Formula	Symmetry	Functional	Calculated energy gap [eV]
ordered BaGe₁.₅Si₀.₅	Pnma	HSE06	1.0
NaCoP	P4/nmm	r²SCAN	0.0